DFT results

compound; case; theory; remark; gallium-69 contact hyperfine constant [MHz]; axial hyperfine coupling constant b of ⁶⁹Ga (with A∥ = a + 2b) [MHz]
wurtzite gallium nitride; Zn_{Ga}-Zn_{Ga} pair, charge 0, spin 1, about Cs symmetry, nucleus: Ga with 4 N at 1.93 to 1.95 Å, 1.93 Å from the atom with the most spin; r²SCAN on HSE06 geometries; "probably depends on the cell's size; the isotropic part lacks core polarization; in a test radical the isotropic part was over 25% off the all-electron value"; -51.2; -0.61